Simulation summary

crystal; functional; remark; result; lab value
Zn0.0625Mg0.9375Se/ZnSe0.5Te0.5, (001) orientation, at the in-plane lattice constant of InP; HSE06+SOC; -; "conduction band lineup (ZnSe0.5Te0.5 measured from Zn0.0625Mg0.9375Se) -0.074 eV; valence band lineup (Zn0.0625Mg0.9375Se measured from ZnSe0.5Te0.5) -1.387 eV; computed Eg(Zn0.0625Mg0.9375Se) 3.398 eV; computed Eg(ZnSe0.5Te0.5) 1.938 eV"; -
P21/m MoTe2(001)/I4/mmm Rb2HgO2(001) interface; r2SCAN+rVV10 with HSE06 band edges; this method failed a lab check: a barrier's change between two metals on one substrate; "φBn 2.65 eV; φBp 0.75 eV"; -
Fm-3m NdSe(100) with a Fm-3m LaBi(100) overlayer; r2SCAN+rVV10; -; "W_sep 0.79 J/m²; shortest nearest-neighbour distance across the interface 3.22 angstrom; Φ(LaBi) − Φ(NdSe) 1.35 eV"; -
Pb(111) on C(0001) (graphite structure); r2SCAN+rVV10; this method failed its lab check; "W_sep 0.41 J/m²; work of adhesion (limited to the metal's work of cohesion) 0.41 J/m²; equilibrium contact angle 96 deg"; Pb on C (graphite): work of adhesion 0.075 J/m² (liquid metal, contact angle)